First-principles data

At the r2SCAN meta-GGA level, Zr(PO4)F [C2/c] (T = 300 K) shows a median group velocity vg of the heat carriers in the most thermally resistive direction of 1.6 km s⁻¹ and a median phonon lifetime (heat-carrying modes, minimum-κ direction) of 7.1 ps.
According to HSE06 hybrid DFT, LaF3 [Pmmn] has a high-frequency dielectric constant of 2.82, a refractive index of 1.68, a birefringence of 0.036, a reflectance R (hν < Eg) of 0.064 and a clamped-ion polarisability of 4.57 Å³ per formula unit. In experiments on LaF3 (P-3c1), the refractive index is 1.615 (single crystal, at 442 nm, 300 K).